{"compound": "AgCuCdSiSe4", "space_group": "I-4", "method": "GW (G₀W₀@r²SCAN)", "calculated bandgap [eV]": 1.43}
{"compound": "Pb0.745Sn0.255S", "space_group": "Fm-3m", "system": "random mixed crystal", "method": "HSE06", "calculated bandgap [eV]": 0.61}